DFT results

HSEsol+SOC predicts that Ca4Ir4LaY3Zn4 in C2 (remark: doubtful: it includes the strain energy of another functional's geometry) has an energy of mixing from CaLaIrZn and CaYIrZn in the Amm2 structure of 1.347 meV/atom.